- W2Al5 (P4/mbm, no. 127), (100) facet, 13.7 Å film: DFT (r2SCAN) mean distance to the nearest neighbour 2.654 Å, distance between the film's outermost nuclei 12.74 Å, shortest distance between two atoms 2.578 Å
- Ni3Sb2As2 (P2_1/c, no. 14), (010) facet, 15.9 Å film: DFT (r2SCAN) mean distance to the nearest neighbour 2.378 Å, distance between the film's outermost nuclei 14.69 Å, shortest distance between two atoms 2.267 Å
- Sr2NF (strontium nitride fluoride), (001) slab, about 13 Å thick, with Br for the outermost F: DFT (PBEsol) mean distance to the nearest neighbour 2.570 Å, height between the outermost atoms 13.06 Å, distance from a replaced site to the nearest atom of the rest of the film 3.067 Å
- Y2SnN (R-3m, no. 166), (11-20) facet, 3.5 Å film: DFT (r2SCAN) mean distance to the nearest neighbour 2.433 Å, distance between the film's outermost nuclei 1.842 Å, shortest distance between two atoms 2.219 Å